First-principles data

We ran r2SCAN on stannite Cu2ZnSiS4 in I-42m, #121 and found that its shear modulus is 39 GPa and its elastic modulus (E) is 101 GPa.

When Fe5Co4 in I4/mmm is calculated with r2SCAN, the average vacancy-set energy is 2.05 eV.

We ran r2SCAN on BaMg2N2 in P-3m1, #164 and found that its net magnetic moment μ is 0.00 Bohr magnetons per atom.

We ran r2SCAN on Ga2ZrO5 in Cmcm, #63 and found that its calculated density is 5.34 g/cc, its energy above the lowest-energy combination of other phases is 98 meV per atom and its cohesive energy of the solid is 5.81 eV per atom.

When HfOS in P4/nmm is calculated with r2SCAN, the net magnetic moment μ is 0.00 Bohr magnetons per atom.

We ran r2SCAN+rVV10 on CdGa4Sb4S(11-23) in R3m, #160 and found that its surface energy γ is 0.77 J/m².

We ran r2SCAN on Cu2HgSnTe2S2 in C2, #5 and found that its formation energy from the elements is -0.27 eV per atom.

When LaCu5Si3 in Cmcm is calculated with PBEsol, the shear modulus is 58 GPa and the elastic modulus (E) is 152 GPa.

We ran r2SCAN on W2OsAl2 in I4/mmm, #139 and found that its compression modulus is 226 GPa.

We ran r2SCAN on a dilute Ir impurity in Zr2Co3Ga in P63/mmc, #194 and found that its solution energy of Ir is -1.28 eV, its Ir dissolution enthalpy under solute-saturated conditions is 0.18 eV and its V(cell with one Ir solute) − V(pristine cell) is 4.7 Å3.

When V5C2 in C2/m, #12 is calculated with r2SCAN, the net magnetic moment μ is 0.00 Bohr magnetons per atom.

When YHf3BN3 in Pm-3m is calculated with r2SCAN, the mean atomic volume is 12.8 Å³ per atom.